Computed values

LiMg10O9(OH)F2 [R-3m] was studied in HSE06, where its calculated E_gap equals 6.41 eV.
Within r²SCAN+rVV10, GeS2 [Fd-3m] is found to have a B_0 of 63 GPa. In experiments on GeS2 (amorphous), the bulk modulus is 13.5 GPa.
Er6Ni5Si5I [P-6m2] was studied in r²SCAN, where its crystallographic density D_x equals 8.13 g/cm^3, its energy relative to competing phases equals 9 meV atom⁻¹ and its total density of states (TDOS) at E_F equals 0.50 per eV per atom.
Within r²SCAN+rVV10, chalcopyrite CuInS2 [I-42d] is found to have a crystallographic density D_x of 4.81 g/cm^3, an energy relative to competing phases of -34 meV atom⁻¹ and an E_coh of 3.85 eV/atom. Experiment gives it a density of 4.75 g/cm³ (chalcopyrite).
The (116) surface of ZnSiSb2 [I-42d] was studied in r²SCAN, where its γ_surf equals 0.63 J/m².
NiPd3 [Pm-3m] was studied in r²SCAN, where its largest local moment equals 1.05 μ_B, its saturation magnetic polarisation J_s equals 0.42 T, its spin polarization ratio at the Fermi energy (absolute value) equals 71 % and its energy change from FM to the most stable non-FM ordering equals 77 meV per magnetic atom.
Rb2Ir2PtGe3 (001) [Pmmn] was studied in r²SCAN, where its γ_surf equals 0.14 J/m².
orthorhombic Cu2GeSe3 [Imm2] was studied in r²SCAN, where its B_0 equals 68 GPa.
Hf2O3Se [P2_1/c] was studied in r²SCAN, where its surface area fraction of the dominant form on the equilibrium crystal shape equals 93 %.
Within r²SCAN, L12 ScPt3 [Pm-3m] is found to have a crystallographic density D_x of 16.63 g/cm^3, an energy relative to competing phases of -134 meV atom⁻¹, an E_coh of 6.37 eV/atom and a total density of states (TDOS) at E_F of 0.74 per eV per atom.
ZrSiSe [P4/nmm] was studied in r²SCAN, where its B_0 equals 81 GPa. When it is measured, the bulk modulus is 80 GPa (tetragonal P4/nmm, 298 K, Birch-Murnaghan fit, B0' = 16, high-pressure synchrotron XRD).
Within r²SCAN, Zr3Al2N2 [R-3m] is found to have a cell volume per atom of 15.5 Å³ per atom.
Within r²SCAN+rVV10, NaTa4Ni20Cu4Te4 [P4/mmm] is found to have a crystallographic density D_x of 9.29 g/cm^3, an energy relative to competing phases of 18 meV atom⁻¹, an E_coh of 5.07 eV/atom and a total density of states (TDOS) at E_F of 0.29 per eV per atom.
Within r²SCAN, NiTcSi14N32 [P-1] is found to have a formation energy from the elements of -0.47 eV/atom.
Within r²SCAN, Mo3Al6Si4 [P6_3/mmc] is found to have a formation energy from the elements of -0.18 eV/atom.
Within r²SCAN, BeS [Cc] is found to have a magnetic moment per atom of 0.00 μ_B/atom.
The (20-21) surface of Ni3Ga2Al [P6/mmm] (no spin) was studied in r²SCAN, where its workfunction equals 4.61 eV.
HgIn2GaSnP5 [C222_1] was studied in r²SCAN+rVV10, where its calculated minimum direct band gap equals 0.82 eV.
Within r²SCAN+rVV10, Hf2AlN MAX phase (10-10) is found to have a workfunction of 3.82 eV.
A neutral Ge monovacancy (VGe) in Ag2CdGeSe4 [I-4] was studied in r²SCAN+rVV10, where its net magnetic moment of the vacancy supercell relative to the pristine supercell equals 0.00 μ_B.
SrNiO3 [P-3c1] was studied in r²SCAN+U, where its B_0 equals 98 GPa.
Within r²SCAN, the (100) surface of MgZnSiO4 [Pnma] is found to have a γ_surf of 1.19 J/m².
Cs2Th5Sb6 [R-3m] was studied in r²SCAN+rVV10, where its calculated E_gap equals 0.00 eV.
Within r²SCAN, Cu2ZnGeSe2S2 [Pmn21] is found to have a crystallographic density D_x of 5.03 g/cm^3, an energy relative to competing phases of 7 meV atom⁻¹ and an E_coh of 3.50 eV/atom.